With AM05, we obtain for the (110) 3C-silicon carbide surface (H-capped slab of thickness 6.2 Å) (remark: doubtful: it includes the strain energy of another functional's geometry) an E_surf with the bulk solid and H2 molecules as reference states of -0.027 J/m^2.